Crystal & Symmetry & Case & Theory & Remark & Result \\
\hline
gaseous SeMeCl & - & name: chloro(methyl)selenium & ωB97M-V//ωB97X-D3(BJ) & - & ΔE$_{relax}$ (cation, neutral geometry → cation geometry) -0.09 eV \\
tetragonal WSi$_2$ & I4/mmm & magnesium on the silicon site, chemical potentials bounded by the elemental phases or spontaneous vacancy formation, competing compounds not considered & RPBE on r2SCAN geometries & not checked against measurements; may not be converged with the cell's size & defect formation energy of dissolved Mg, W-rich chemical potentials, bulk Mg reference 0.72 eV; defect formation energy of dissolved Mg, Si-rich chemical potentials, bulk Mg reference 1.17 eV \\
the aqueous conversion of [CeF4(OH)(H2O)]²⁻ (octahedral, doublet) to [CeF4(OH)]²⁻ (trigonal bipyramidal, doublet) & - & balanced by liquid water & PBE0-D3(BJ)/SMD//B3LYP-D4 with no outer waters & not checked against measurements & standard Gibbs energy change (ΔG°, 25 °C) -9.6 kJ/mol \\
amorphous HfO$_2$ with 6.7 F atoms/nm² & - & C atom (bonded to 3 H and N; one of 2 alike) of intact adsorbed SiMe3(NMe2), adsorbate coverage of 0.84 per nm² & HSE06 ΔSCF on r2SCAN+rVV10 geometries & its lab check passed, but had no case like this; one small patch, and a learned potential made the glass; the surface is metastable, as it has a lower form & C 1s XPS binding energy referred to the vacuum level of the surface before adsorption and calibrated to a single measured peak 291.44 eV \\
bare W(110) surface & - & surface W atom (bonded to 10 W, and to Cl of the adsorbate; level with the adsorbate-free surface's top heavy atom; one of 6 alike) beside reacted Cl2 (split into 2 × Cl (on W)), adsorbate coverage of 0.88 per nm² & r2SCAN+rVV10 & other products may be lower & W-W bond length (min) 2.65 angstrom; longest W–W bond length 3.19 angstrom; surface–adsorbate W–Cl bond length 2.57 angstrom \\
amorphous-phase InGaZnO$_4$ & - & O atom (bonded to 1 In and 2 Ga; 3.86 Å from the defect) at an O vacancy holding two H (charge +2; as one H on metal and a hydroxyl; the missing O was bonded to 3 In and 1 Zn; nearest metals In at 1.8 Å, Zn at 2.0 Å, In at 2.4 Å, In at 2.6 Å and Ga at 3.5 Å) & HSE06 on r2SCAN geometries & such values missed their lab check; a learned potential made the glass; includes a lasting rearrangement of the glass & ¹⁷O quadrupolar coupling constant C_Q 4.88 MHz \\
gaseous YCl3(C2H4) & - & name: trichloro(ethylene)yttrium & ωB97M-V//ωB97X-D3(BJ) & - & weight of C-centered 2p orbitals in the relaxed anion's excess-electron orbital 71 %; weight of Y-centered 4d orbitals in the relaxed anion's excess-electron orbital 12 %; fraction of the relaxed anion's excess-electron orbital outside the occupied free-atom shells 9 %; root-mean-square (RMS) radius of the orbital occupied by the extra electron in the geometry-optimized anion 1.8 angstrom \\
wurtzite GaN & P6$_3$mc & scandium on the gallium site complexed with a gallium vacancy, net spin moment: 2 μB for charge -1, 1 μB for charge -2 & HSE06 hybrid DFT & such values missed their lab check & reorganization energy in charge state -1, from the optimized geometry of charge state -2 0.57 eV; Huang–Rhys factor S for relaxation in charge state -1 from the geometry of charge state -2 14; effective harmonic phonon energy of the q = -1 potential energy curve in the -1/-2 configuration coordinate diagram 35 meV; reorganization energy in charge state -2, from the optimized geometry of charge state -1 0.59 eV; Huang–Rhys factor S for relaxation in charge state -2 from the geometry of charge state -1 13; effective harmonic phonon energy of the q = -2 potential energy curve in the -1/-2 configuration coordinate diagram 38 meV \\